At the DFT-PBE level, rhombohedral CrFe₄Co₁₀Ga₅ in R3̄m, No. 166 shows a volume per atom of 11.7 Å³ per atom.

According to MACE-MPA-0 (machine-learned potential), tetragonal Pb₂TaSnO₆ in P4/mmm, No. 123 has a volume per atom of 14.3 Å³ per atom.